compound  space group  method  volume-specific absorption cross-section σ_abs/V of a small sphere in H₂O (400–700 nm) [μm²/μm³]  volume-specific absorption cross-section σ_abs/V of a small sphere in H₂O (700–1350 nm) [μm²/μm³]
AlLu₂Si₂  Immm  r2SCAN  12  5.0
La2YGaO  P4/mmm  r2SCAN  20  4.4
Zn₃Ag₂Ca  P6/mmm  r2SCAN  30  2.3
FeCuAl2  P4/mmm  r2SCAN  14  4.6
NiCa₂  C2/m  r2SCAN+rVV10  30  6.9
Ti8MnCu3  P4/mmm  r2SCAN  16  4.3
FeBaC  P4/nmm  r2SCAN+rVV10  25  8.3
In₂Mg₂CaSr  P3̄m1  r2SCAN  21  6.1
Al₂La₃Ge₂  C2/m  r2SCAN  15  5.7
LaMg2Au2Ge2  R-3m  r2SCAN  11  5.2
Hf4Ti3Nb  Pmm2  r2SCAN  13  3.6
IrRhNiCr  Pmm2  r2SCAN  9.0  3.0
Pt₂Sc₂Si  C2/c  r2SCAN  17  5.4
AlIrPa  P6̄2m  r2SCAN  11  4.5
GaIr₄Zr₂Si₃  P4̄m2  r2SCAN  11  6.5
Sn₄Te₃S  R3̄m  r2SCAN+rVV10  8.1  1.8
Ga₂InPt₃  P2₁/m  r2SCAN  16  5.5
Ga₄In₂Ba  Immm  r2SCAN  12  3.5
La₆P₂NTe₃  C2/m  r2SCAN+rVV10  7.6  14
AlAg₂La  P6₃/mmc  r2SCAN  27  7.3
In₂AgHf  P4/mmm  r2SCAN  10  4.6
ScBaB₁₂  Fm3̄m  r2SCAN  12  10
Mg6Cu16Si7-type Ni₁₆Nb₆Ge₇  -  r2SCAN  13  4.3
Nb4Rh5Ir  P-1  r2SCAN  8.8  3.3